Crystal & Space group & Case & Functional & Remark & Result \\
\hline
GeSiO4 & P21/c & - & r²SCAN & - & computed minimum direct band gap 3.897 eV \\
V5S4 & I4/m & - & r²SCAN & - & formation energy -1.06 eV atom⁻¹ \\
trigonal Hf$_{2}$Sn$_{2}$S$_{3}$Se$_{5}$ & P3m1, no. 156 & - & rVV10 & - & computed largest E$_{g}$ near the Fermi energy 0.369 eV; computed energy of the lowest unoccupied state relative to the highest occupied state 0.369 eV \\
rhombohedral SnGe$_{4}$SSe$_{4}$ & R3m, no. 160 & Al substituting for Sn (Al$_{Sn}$), site fraction 1/4 & HSE & - & computed energy of the lowest unoccupied state relative to the highest occupied state 0.000 eV \\
triclinic MnBiNbO$_{5}$ & P1, no. 1 & Sn substituting for Bi (Sn$_{Bi}$), site fraction 1/4 & r²SCAN & - & net μ$_{spin}$ per cell 1 μ_B; max. atomic spin moment m$_{s}$ 4.285 μ_B \\
monoclinic MgAgSe$_{2}$O$_{6}$ & C2/m, no. 12 & neutral O self-interstitial (O$_{i}$), supercell size: 30 atoms & mBEEF & - & density of states within about 0.4 eV of the Fermi energy 0.199 states/eV per atom \\
(010)-oriented monoclinic Y$_{8}$ZnAl$_{2}$ surface & C2/m, no. 12 & film thickness 7.6 Å & r2SCAN+SOC & doubtful: it includes the strain energy of another functional's geometry & surface energy 1.10 J/m2 \\
GeAs$_{2}$ (germanium diarsenide) & - & neutral As vacancy (V$_{As}$) (site 4 of 4) in a sheet, supercell size: 48 atoms & HISS & - & electron affinity (EA) 4.71 eV \\
hexagonal YCu$_{4}$Ga$_{6}$ & P-6m2, no. 187 & Cd substituting for Ga (Cd$_{Ga}$) (12-fold site), site fraction 1/18 & r²SCAN & - & substitutional energy 0.26 eV \\
(101)-oriented tetragonal BaRuP surface & P4/nmm, no. 129 & film thickness 3.7 Å & optB88-vdW & - & density of states within about 0.2 eV of the Fermi energy 1.115 states/eV per atom \\
CuGa2AsTe2 & I-4m2 & (100) surface, 6.2 Å film & GGA-PBEsol & - & computed band-gap energy 0.00 eV \\
monoclinic MgCu$_{2}$SiS$_{2}$TeSe & Cm, no. 8 & - & GGA-PBEsol & - & G$_{VRH}$ 24.75 GPa; Hill-averaged Young's modulus 66.32 GPa; maximum zone-centre phonon frequency ω$_{max}$ of the modelled cell 446.6 cm-1; alloy formation enthalpy from the Fmm2 parent compounds MgCu$_{2}$SiS$_{2}$Se$_{2}$ and MgCu$_{2}$SiS$_{2}$Te$_{2}$ 3.244 meV per atom; Poisson's ratio (Voigt–Reuss–Hill average) 0.340; polycrystalline P-wave velocity 4.781 km/s \\
tetragonal Cr$_{8}$N & P4$_{2}$/mnm, no. 136 & - & SevenNet-l3i5 (machine-learned potential) & - & incompressibility 207 GPa \\
monoclinic Ge$_{2}$Sb$_{2}$SeTe$_{4}$ & Cm, no. 8 & Cd substituting for Sb (Cd$_{Sb}$) (next to 2 Se and 4 Te), site fraction 1/8 & r²SCAN & - & a-axis length 13.44 Å; lattice parameter b 5.975 Å; unit cell dimension c 9.430 Å; mean dopant–neighbour distance over the 6 closest atoms 3.062 Å; ΔV/V (per-atom volumes) -0.125 % \\
(100)-oriented tetragonal SrCaCr$_{2}$O$_{8}$ surface & I-4m2, no. 119 & film thickness 3.7 Å & HSE & - & average distance from each atom to its closest neighbor 1.758 Å; slab thickness d between the centres of the outermost atoms 2.541 Å; minimum nearest-neighbour distance 1.601 Å \\
YIrGe & Pnma & (110) surface, 7.2 Å film & HSE & - & density of states within about 0.2 eV of the Fermi energy 0.385 states/eV per atom \\
(001)-oriented monoclinic Hf$_{2}$V$_{2}$C$_{3}$ surface & C2/m, no. 12 & film thickness 14.9 Å & GGA-PBEsol & - & net magnetization 0.10 μB per atom \\
cubic LiTiRhPb & F-43m, no. 216 & - & r²SCAN & - & average volume per atom 16.1 Å³ per atom \\
Ti5Mn3In & Imm2 & - & vdW-DF-cx & - & density of states within about 0.4 eV of the Fermi energy 1.008 states/eV per atom \\
orthorhombic Mg$_{2}$SnO$_{4}$ (magnesium orthostannate) & Cmc2$_{1}$, no. 36 & - & HSE06+BSE & - & 589 nm refractive index with excitonic contributions included 1.959 \\
hexagonal Ta$_{3}$ZnC$_{2}$ & P6$_{3}$/mmc, no. 194 & - & r2SCAN+SOC & - & density of states within about 0.4 eV of the Fermi energy 0.371 states/eV per atom \\
orthorhombic LaNi$_{2}$AsN & Cmcm, no. 63 & - & GGA-PBEsol & - & average volume per atom 14.2 Å³ per atom \\
rhombohedral Ga$_{7}$Te$_{10}$ & R32, no. 155 & Hg substituting for Ga (Hg$_{Ga}$) (site 1 of 3), site fraction 1/14 & AK13 & - & computed largest E$_{g}$ near the Fermi energy 1.594 eV; computed energy of the lowest unoccupied state relative to the highest occupied state 0.000 eV \\
Mg3Ga2Al & Ibam & - & r²SCAN & - & average volume per atom 19.6 Å³ per atom \\